Computed values

trigonal CdS₂Te₂Zn₃ (P3m1, No. 156), (11-20) surface, 8.3 Å thin film / HISS+SOC / ionization potential (IP): 6.1 eV
rhombohedral Cu₅Pt₃ (R-3m, No. 166), neutral platinum-on-copper antisite (Pt_Cu) (site 1 of 3), simulation box of 32 atoms / r2SCAN / density of states N(E) averaged over approximately EF ± 0.4 eV: 0.503 states/eV per atom
monoclinic Bi₂O₂Sr₂Te₃ (C2/m, No. 12), (010) surface, 6.4 Å thin film / HSE06 / calculated band gap Eg: 0.0 eV
D0c AlPt₃, substitutional lithium impurity at the aluminum site (Li_Al), doped with 25% lithium / WC / density of states N(E) averaged over approximately EF ± 0.4 eV: 0.663 states/eV per atom
MgSnO2 (Ama2), (100) surface, 14.5 Å film / r2SCAN+rVV10 / ionization potential (IP): 4.6 eV
TaH2, (111) film, about 10 Å thick, with O for the outermost H / r2SCAN / density of states N(E) averaged over approximately EF ± 0.2 eV: 0.425 states/eV per atom
MgZnSi2O6 (C2/c), (001) surface, 5.0 Å film / MACE-MPA-0 (machine-learned potential) / surface energy per unit area: 1.2 J/m^2
cubic RuTi₃ (Fm-3m, No. 225), (110) surface, 11.0 Å thin film / BEEF-vdW (remark: doubtful) / surface energy per unit area: 2.0 J/m^2
monoclinic BiGaO₃ (P2₁/c, No. 14) / PBEsol / electron effective mass m*: 1.12 m_0
monoclinic Hf₂Se₃ (P2₁/m, No. 11) / PBEsol / volume per atom: 22 Å3/atom
orthorhombic AuLaNiSn₂ (Cmme, No. 67), substitutional arsenic impurity at the tin site (As_Sn) (5-fold site), 1 in every 12 substituted / r2SCAN / unit cell dimension a: 6.440 Å / b-axis lattice constant: 6.454 Å / c: 10.45 Å / mean dopant–neighbour distance over the 5 closest atoms: 2.666 Å / change in average atomic volume: -1.104 %
triclinic Al₃CuY₃ (P-1, No. 2) / r2SCAN / unit cell dimension a: 4.406 Å / b-axis lattice constant: 5.817 Å / c: 13.65 Å
hexagonal KPZn (P6₃/mmc, No. 194), substitutional arsenic impurity at the phosphorus site (As_P), 1 in every 8 substituted / GW (G₀W₀@r2SCAN) / calculated largest gap near EF: 1.723 eV / calculated HOMO-LUMO energy gap ΔEHL: 1.723 eV
tetragonal AsFe₂Ni (I-4, No. 82) / HSE06 / density of states N(E) averaged over approximately EF ± 0.4 eV: 0.331 states/eV per atom / spin polarization ratio near the Fermi energy: -29.94 % / maximum local spin moment: 3.061 μ_B
YZr3C2S2 (P3m1), (11-20) surface, 8.6 Å film / HSE06 / calculated band gap Eg: 0.0 eV
orthorhombic AgInSe₃Sn (Cmcm, No. 63), substitutional antimony impurity at the tin site (Sb_Sn), 1 in every 6 substituted / r2SCAN / unit cell dimension a: 3.941 Å / b-axis lattice constant: 14.01 Å / c: 11.01 Å / mean dopant–neighbour distance over the 6 closest atoms: 2.923 Å / change in average atomic volume: -1.216 %